First-principles data

| formula | theory | result |
|---|---|---|
| free-standing 2H-WSe2 monolayer containing Mo_W beside V_Se | rev-vdW-DF2 | favored charge state with the Fermi energy at the gap centre 0.00 e |
| Co substituting for Mo in free-standing monolayer 2H-MoTe2 | dielectric-dependent range-separated hybrid r2SCAN | favored charge state with the Fermi energy at the gap centre 0.00 e; highest accessible stable charge state q 1 e; most negative stable charge state -1 e |
| vanadium on Mo's site in free-standing monolayer MoS2 (2H) under 2% biaxial compression | dielectric-dependent range-separated hybrid r2SCAN | favored charge state with the Fermi energy at the gap centre -1 e; highest accessible stable charge state q 1 e; most negative stable charge state -1 e |
| substitutional point defect N_B in an unsupported h-BN monolayer | dielectric-dependent range-separated hybrid r2SCAN | favored charge state with the Fermi energy at the gap centre 0.00 e; highest accessible stable charge state q 1 e; most negative stable charge state -1 e |
| interstitial vanadium inside the layer in free-standing monolayer 2H-WS2 | rev-vdW-DF2 | favored charge state with the Fermi energy at the gap centre 0.00 e |
| selenium ad-atom on a single freestanding sheet of 2H-phase MoSe2 | DFT-HSE06 | favored charge state with the Fermi energy at the gap centre 0.00 e; only stable defect charge 0.00 e |
| an adatom of H on free-standing monolayer phosphorene | dielectric-dependent range-separated hybrid r2SCAN | favored charge state with the Fermi energy at the gap centre 0.00 e; highest accessible stable charge state q 1 e; most negative stable charge state -1 e |
| OH on Se's site in free-standing monolayer PdSe2 (pentagonal) | dielectric-dependent range-separated hybrid r2SCAN | favored charge state with the Fermi energy at the gap centre 0.00 e; highest accessible stable charge state q 1 e; most negative stable charge state -1 e |
| S_Se in free-standing monolayer 1T-ZrSe2 | r2SCAN+rVV10 | favored charge state with the Fermi energy at the gap centre 0.00 e |